DFT results

amorphous InGaZnO<sub>4</sub>, O atom (neighbours Ga at 1.84 Å (which has 4 O), Ga at 1.89 Å (5 O), In at 2.14 Å (6 O)), defect-free, quenched sample 7, 1 eV broadening, energy scale calibrated to ZnO's measured peak
functional: r²SCAN with a full core hole
remark: such values missed their lab check; a learned potential made the glass
oxygen K-edge XAS onset (0.25 Mb cross-section threshold): 532.68 eV
centroid energy of the O K-edge absorption spectrum between 528 and 548 eV: 538.59 eV
oxygen K-edge absorption peak energy (1st of 3 peaks): 535.5 eV
O K-edge photoabsorption peak location (no. 2 of 3): 538.2 eV
E<sub>peak</sub> (O K-edge absorption, peak 3 of 3): 541.6 eV